With HSE06, we obtain for a 2D sheet of ordered WSe1.5Te0.5 (strained +1.6% along both in-plane axes) a computed band gap E_g of 1.73 eV.

With GW (G0W0 from LDA), we obtain for hexagonal diamond Si a computed band gap E_g of 1.01 eV. Measurements on it find an optical gap of 1.2 eV (4H, single crystal).

With PBEsol, we obtain for KScPb2O6 (space group Amm2) (at 10 GPa) a computed band gap E_g of 0.00 eV.

With HSE06@PBE, we obtain for a 2D sheet of Sn2SO a computed band gap E_g of 2.01 eV.